Calculated properties

Within HSE06, the (100) surface of Cu2CdSiS4 (I-42m) (8.1 Å slab) is found to have an E_surf of 0.85 J/m².
Within HISS, the (10-10) surface of MAX-phase Mo2GaC (13.1 Å slab) (remark: doubtful: it includes the strain energy of another functional's geometry) is found to have an E_surf of 2.92 J/m².
Within MACE-MPA-0 (machine-learned potential), the (110) surface of Zn3Al (P4/mmm) (11.8 Å slab) is found to have an E_surf of 0.73 J/m².
Within MACE-MPA-0 (machine-learned potential), the (100) surface of NbPt6Ni2 (C2/m) (5.5 Å slab) is found to have an E_surf of 1.73 J/m².
The (101) surface of Y4AgZn (P4/mmm) (10.2 Å slab) was studied in PBEsol, where its E_surf equals 1.33 J/m².
Within r2SCAN+SOC, the (010) surface of Sc2AgGa2 (C2/m) (6.3 Å slab) (remark: doubtful: it includes the strain energy of another functional's geometry) is found to have an E_surf of 1.53 J/m².
The (11-20) surface of Pd2TeSe6 (P-31m) (13.4 Å slab) was studied in r2SCAN+D3(BJ)-ATM (remark: doubtful: it includes the strain energy of another functional's geometry), where its E_surf equals 0.45 J/m².
The (110) surface of Cu2HgGeSe2Te2 (Fmm2) (6.0 Å slab) was studied in PBEsol, where its E_surf equals 0.49 J/m².
The (110) surface of PdNi4 (I4/m) (4.0 Å film) was studied in HSE03 (remark: doubtful: it includes the strain energy of another functional's geometry), where its E_surf equals 1.72 J/m².
The (0001) surface of VPt3 (P63/mmc) (8.9 Å slab) was studied in CHGNet 0.3.0 (machine-learned potential), where its E_surf equals 0.92 J/m².
The (11-20) surface of MgBiO3 (R-3) (5.6 Å slab) was studied in LDA (remark: doubtful: it includes the strain energy of another functional's geometry), where its E_surf equals 0.77 J/m².
Within PET-OMAD-S (machine-learned potential), the (11-20) surface of CdHgZnTe3 (P3m1) (9.0 Å slab) is found to have an E_surf of 0.21 J/m².